Calculations on orthorhombic Ca2Ge2IrRh in Ibam with r2SCAN meta-GGA yield a volume-specific absorption cross-section σ_abs/V of a small sphere in H₂O (400–700 nm) of 19 μm²/μm³ and a volume-specific absorption cross-section σ_abs/V of a small sphere in H₂O (700–1350 nm) of 6.3 μm²/μm³.
Calculations on Ti5MnCo4 in P4/mmm with r2SCAN meta-GGA yield an EFG tensor eigenvalue Vzz for Mn of 2.20 ×10²¹ V/m², a Mn quadrupolar asymmetry parameter ηQ of 0.00, an abs(CQ) for Mn of 17.6 MHz and a highest-frequency Mn NQR line of 5.27 MHz.
Calculations on monoclinic BiC2FrO6 in C2/c with r²SCAN shifted to the HSE06 gap yield a zero-frequency electronic refractive index of 1.76, a high-frequency dielectric constant ε∞ of 3.10, a 589 nm refractive index of 1.79, a Δn (long-wavelength limit) of 0.083, a refractive-index anisotropy at 589 nm of 0.086 and an Abbe number (νd) of 42.
With r²SCAN+rVV10, we obtain for monoclinic C7H6CoN4 in C2/c a distance to the convex hull of 230 meV/atom, an energy of cohesion of 5.07 eV per atom and a D_calc of 1.64 g/cm^3.
With r²SCAN+rVV10, we obtain for tetragonal Br7Cd2Cs2Tl in I4/mmm an EFG tensor eigenvalue Vzz for Cs of -1.49 ×10²¹ V/m², a Cs quadrupolar asymmetry parameter ηQ of 0.00, an abs(CQ) for Cs of 0.124 MHz, a highest-frequency Cs NQR line of 0.027 MHz, an EFG tensor eigenvalue Vzz for Tl of 0.063 ×10²¹ V/m² and a Tl quadrupolar asymmetry parameter ηQ of 0.00.
With r2SCAN meta-GGA, we obtain for monoclinic Nb2O8Te in C2/m a D_calc of 4.70 g/cm^3.
With r²SCAN+U+rVV10, we obtain for monoclinic C5H11MnNO6 in Cc a calculated electronic band gap of 3.71 eV.
Calculations on LiZnPO4·H2O in Pna21 with r²SCAN shifted to the HSE06 gap yield a refractive index na at 589 nm of 1.55, an index of refraction along b at a wavelength of 589 nm of 1.56 and a c-axis refractive index at 589 nm of 1.57.
With r2SCAN meta-GGA, we obtain for cubic HfMn4Nb in F-43m an unscreened plasma frequency of 0.88 eV, a r.m.s. Fermi speed of 1.12 ×10⁵ m/s and a ρ0 × λ of 78.1 ×10⁻¹⁶ Ω m².
Calculations on tetragonal ordered Ag3In0.2Al0.8 in P4/mmm with r2SCAN meta-GGA yield a bulk resistivity times mean free path along the axis where the product is largest of 10.9 ×10⁻¹⁶ Ω m².
Calculations on monoclinic Mg4MnSe5 in Cm with r²SCAN+rVV10 yield a minimum Mn–Se interatomic distance of 2.53 Å and a minimum Mg–Se interatomic distance of 2.56 Å.
With r²SCAN+rVV10, we obtain for triclinic C6H14I4N2O2Zn in P-1 a formation energy of -0.42 eV per atom.
Calculations on cubic AlFeIrZr in F-43m with r²SCAN + spin-orbit coupling yield a spin-orbit split-off energy of 0.15 eV, a magnitude of the valence-band spin splitting of 15 meV and a spin splitting ΔCB of 0.00 meV.
Calculations on monoclinic Ag12Au5Cu in C2/m with r2SCAN meta-GGA yield a minimum Cu–Au interatomic distance of 2.77 Å, a minimum Ag–Ag interatomic distance of 2.83 Å and a minimum Au–Au interatomic distance of 2.88 Å.
Calculations on tetragonal AsHfPd5 in P4/mmm with r2SCAN meta-GGA yield a Fermi-level DOS projected onto Hf 5d orbitals (per eV per Hf atom) of 0.38, a Fermi-level DOS projected onto Pd 4d orbitals (per eV per Pd atom) of 0.23, a Fermi-level DOS projected onto As 4s orbitals (per eV per As atom) of 0.13 and a Fermi-level DOS projected onto As 4p orbitals (per eV per As atom) of 0.58.
With r²SCAN shifted to the HSE06 gap, we obtain for rhombohedral AgCoS2 in R-3m a zero-frequency electronic refractive index of 3.13, a high-frequency dielectric constant ε∞ of 9.81, a 589 nm refractive index of 3.62, a Δn (long-wavelength limit) of 0.037, a refractive-index anisotropy at 589 nm of 0.023 and an E_onset (direct absorption, α = 1/μm) of 2.50 eV.
Calculations on Zr6PdIn in I4/mmm with r2SCAN meta-GGA yield a formation energy of -0.25 eV per atom.
With r2SCAN meta-GGA, we obtain for Ca3ScTa3N8 in R-3m an electron effective mass in the ab plane of 0.30 m_0 and a conduction-band effective mass along c of 0.31 m_0.
With r²SCAN+rVV10 shifted to the HSE06 gap, we obtain for KErSnI6 in P312 (remark: 4f levels left out) an E_onset (direct absorption, α = 1/μm) of 3.63 eV, a calculated absorption onset energy minus bandgap of 0.00 eV, an E_onset (direct absorption, α = 10/μm) of 3.67 eV, an α_dir(589 nm) of 0.00 per μm and an ideal solar conversion efficiency of a 0.5 micron thick PV cell without phonon-assisted absorption of 0.8 %.
Calculations on orthorhombic NpO8PuY2 in Pmmm with r2SCAN meta-GGA yield a conduction-band effective mass of 3.50 m_0.
With r2SCAN meta-GGA, we obtain for tetragonal IrMn3 in P4/mmm an atomic volume of 14.2 Å3/atom.
Calculations on triclinic Br8Li2NpSn in P-1 with r²SCAN+rVV10 yield an effective density of states in the valence band at 300 K of 3.3e+19 cm^-3, a valence-band separation Ev1 − Ev2 within the VBM spin channel of 0.65 eV and a separation of the valence-band edges of the two spin channels of 0.13 eV.
Calculations on AgCdAlF6 in P-31c with r2SCAN meta-GGA yield an energy separation between the two highest valence bands of 0.00 eV.
Calculations on CuCoAlO4 in P4122 with HSE06 hybrid DFT yield a calculated electronic band gap of 1.77 eV.